At the r2SCAN+U level, trigonal MoTa2Sr3O9 (space group P-3m1, trigonal) shows a mean Bader charge (Sr) of 1.64 e, a mean Bader charge (Ta) of 2.81 e, a mean Bader charge (Mo) of 1.93 e and a mean Bader charge (O) of -1.39 e.
According to r2SCAN+rVV10, orthorhombic ZrAt2Br (space group Cmcm, orthorhombic) has a mean Bader charge (Zr) of 1.65 e, a mean Bader charge (At) of -0.50 e and a mean Bader charge (Br) of -0.66 e.
According to r2SCAN meta-GGA, tetragonal Sn2InZn (space group P4/mmm, tetragonal) has a mean Bader charge (Zn) of 0.01 e, a mean Bader charge (In) of 0.14 e and a mean Bader charge (Sn) of -0.07 e.
According to r2SCAN meta-GGA, tetragonal AuPd2Mg6 (space group P4_2/mnm, tetragonal) has a mean Bader charge (Mg) of 1.43 e, a mean Bader charge (Pd) of -3.15 e and a mean Bader charge (Au) of -2.26 e.
At the r2SCAN meta-GGA level, orthorhombic ZnRb2Si2O6 (space group C222_1, orthorhombic) shows a mean Bader charge (Rb) of 0.87 e, a mean Bader charge (Zn) of 1.34 e, a mean Bader charge (Si) of 3.31 e and a mean Bader charge (O) of -1.62 e.
At the r2SCAN meta-GGA level, Sr4PtAg (space group C2/c) shows a mean Bader charge (Sr) of 1.14 e, a mean Bader charge (Pt) of -2.39 e and a mean Bader charge (Ag) of -2.16 e.
At the r2SCAN+rVV10 level, monoclinic AcLa2Tl3Te6 (space group C2/m, monoclinic) shows a mean Bader charge (Tl) of 0.49 e, a mean Bader charge (La) of 1.73 e, a mean Bader charge (Ac) of 1.89 e and a mean Bader charge (Te) of -1.14 e.
At the r2SCAN meta-GGA level, orthorhombic In3Pd13 (space group Amm2, orthorhombic) shows a mean Bader charge (Pd) of -0.19 e and a mean Bader charge (In) of 0.84 e.
At the r2SCAN meta-GGA level, tetragonal BiSn3Pt12 (space group P4/mmm, tetragonal) shows a mean Bader charge (Pt) of -0.40 e, a mean Bader charge (Sn) of 1.25 e and a mean Bader charge (Bi) of 1.04 e.
At the r2SCAN+rVV10 level, Cs2YPaSe4 (space group P2/m) shows a mean Bader charge (Cs) of 0.75 e, a mean Bader charge (Y) of 1.94 e, a mean Bader charge (Pa) of 1.94 e and a mean Bader charge (Se) of -1.34 e.
At the r2SCAN meta-GGA level, orthorhombic AlTi2Zr (space group Amm2, orthorhombic) shows a mean Bader charge (Zr) of 0.29 e, a mean Bader charge (Ti) of 0.49 e and a mean Bader charge (Al) of -1.27 e.
According to r2SCAN+rVV10, CrV2S6 (space group P2/c) has a mean Bader charge (Cr) of 1.36 e, a mean Bader charge (V) of 1.60 e and a mean Bader charge (S) of -0.76 e.
At the r2SCAN+rVV10 level, rhombohedral In2MgSe2S2 (space group R-3m, rhombohedral) shows a mean Bader charge (Mg) of 1.71 e, a mean Bader charge (In) of 1.18 e, a mean Bader charge (Se) of -0.77 e and a mean Bader charge (S) of -1.26 e.
At the r2SCAN meta-GGA level, tetragonal ZnPdSrGe2 (space group I-4m2, tetragonal) shows a mean Bader charge (Sr) of 1.38 e, a mean Bader charge (Pd) of -0.63 e, a mean Bader charge (Zn) of 0.20 e and a mean Bader charge (Ge) of -0.48 e.
According to r2SCAN+rVV10, La4SbAsTe2 (space group P2/m) has a mean Bader charge (La) of 1.57 e, a mean Bader charge (Sb) of -1.70 e, a mean Bader charge (As) of -1.82 e and a mean Bader charge (Te) of -1.38 e.
At the r2SCAN meta-GGA level, rhombohedral Ti5Ga2N3 (space group R-3m, rhombohedral) shows a mean Bader charge (Ga) of -1.00 e, a mean Bader charge (Ti) of 1.53 e and a mean Bader charge (N) of -1.87 e.